r²SCAN predicts that TaNi₃AlGa (Pmmm) (2/2 superlattice) has a N(E) within ~0.4 eV of EF of 0.643 states/eV per atom.
LDA predicts that ordered Hf₀.₂₅Zr₀.₂₅Ti₀.₅Ge₂ (Pmm2) (1/1 superlattice) has a calculated E_gap of 0.00 eV.
GGA-PBEsol predicts that ordered Hf₀.₅Ti₀.₅V₃ (P4mm) (1/1 superlattice) has a volume of 14.4 A^3/atom.
MACE-MPA-0 (machine-learned potential) predicts that Y₄Ru₂Zn₂BC (Pmma) (2/2 superlattice) has an E_f of -0.34 eV per atom.
HSE predicts that ordered ZrCuSn₀.₅Si₀.₅P (P4̄m2) has a N(E) within ~0.4 eV of EF of 0.139 states/eV per atom.
HSE predicts that RhAuCd₄ (P4/mmm) has a N(E) within ~0.4 eV of EF of 0.279 states/eV per atom.
rSCAN gives Y₃Sc₃Zn₂N₂ (R3̄m) (1/1 superlattice) (remark: doubtful: it includes the strain energy of another functional's geometry) an E_f of -1.01 eV per atom.
WC gives FeCoNi₂ (P4/mmm) a magnetic moment of 1.40 μ_B/atom.